Calculated properties

crystal; space group; method; result
SnGe2Se6; C2/c; r2SCAN+rVV10; "minimum germanium–selenium bond distance d_min 2.35 angstrom; minimum tin–selenium bond distance d_min 2.54 angstrom"
LiCaGaP2; C2/m; r²SCAN; "minimum gallium–phosphorus bond distance d_min 2.40 angstrom; minimum lithium–phosphorus bond distance d_min 2.48 angstrom; minimum calcium–phosphorus bond distance d_min 2.86 angstrom"
orthorhombic MgCu6Zn6; Immm; r²SCAN; "first-neighbor distance r(Cu–Cu) 2.46 angstrom; minimum copper–zinc bond distance d_min 2.47 angstrom; minimum magnesium–zinc bond distance d_min 2.86 angstrom"
Mg2Pd8Si; Immm; r²SCAN; "minimum palladium–silicon bond distance d_min 2.32 angstrom; minimum magnesium–palladium bond distance d_min 2.71 angstrom; first-neighbor distance r(Pd–Pd) 2.73 angstrom"
hexagonal BaAg3Zn; P6_3/mmc; r²SCAN; "minimum silver–zinc bond distance d_min 2.69 angstrom; minimum barium–silver bond distance d_min 3.38 angstrom"
monoclinic C6H10N8S2; C2/c; r2SCAN+rVV10; "minimum carbon–hydrogen bond distance d_min 1.09 angstrom; first-neighbor distance r(N–N) 1.29 angstrom; minimum carbon–nitrogen bond distance d_min 1.33 angstrom; minimum carbon–sulfur bond distance d_min 1.73 angstrom"
orthorhombic Ni2BiAs; Pbcm; r²SCAN; "minimum nickel–arsenic bond distance d_min 2.38 angstrom; minimum nickel–bismuth bond distance d_min 2.67 angstrom"
orthorhombic Ba2GaSnSe5; Cmc2_1; r2SCAN+rVV10; "minimum gallium–selenium bond distance d_min 2.37 angstrom; minimum tin–selenium bond distance d_min 2.64 angstrom; minimum barium–selenium bond distance d_min 3.23 angstrom"